r²SCAN+rVV10 gives the ligand transfer F* + SiBr4 → Br* + SiFBr3, which hands Br to a top Hf atom (originally bonded to 6 F) on HfF4(100) (1.52 nm² cell) a bromine-hafnium distance in the transition-state geometry, for the bond that forms of 2.74 Å, a silicon-fluorine distance in the transition-state geometry, for the bond that forms of 1.86 Å, a Si-Br separation at the saddle point (bond broken in the reaction) of 2.57 Å and a lower limit of the imaginary vibrational frequency at the transition state of 40 cm-1.

ωB97X-D3(BJ) predicts that gaseous MoO(CH3CH(CH3)O)Cl2 has a μ of 4.42 D.